We ran r2SCAN on Ge2O8SiZr in Pm, #6 and found that its hole mass (harmonic mean over directions) is 1.581 m_e. When N2SiSr in Cmce, #64 is calculated with PBEsol, the hole mass (harmonic mean over directions) is 0.873 m_e. When Si2As3PO14 in P1 is calculated with PBEsol, the hole mass (harmonic mean over directions) is 2.304 m_e and the energy of mixing from SiP2O7 and SiAs2O7 in the P21/c structure is 7.365 meV/atom. When C4Si3Ti in P3m1, #156 is calculated with PBE, the hole mass (harmonic mean over directions) is 0.719 m_e, the shear modulus (Hill average) is 96.92 GPa, the Young's modulus (Hill average) is 249.5 GPa, the elastic constant C11 is 402.5 GPa and the elastic constant C12 is 103.5 GPa. We ran LDA on Bi3SbSe2Te4 in Cm, #8 (remark: doubtful: the gap is so narrow that the bands may be inverted) and found that its hole mass (harmonic mean over directions) is 0.095 m_e. We ran PBEsol on PbSi5C6 in Cm and found that its hole mass (harmonic mean over directions) is 0.690 m_e. We ran PBEsol on GeNa2O4Zn in C2221, #20 (remark: doubtful) and found that its hole mass (harmonic mean over directions) is 6.934 m_e. We ran WC on BaLa2HfO6 in P21/c (remark: doubtful) and found that its hole mass (harmonic mean over directions) is 2.977 m_e.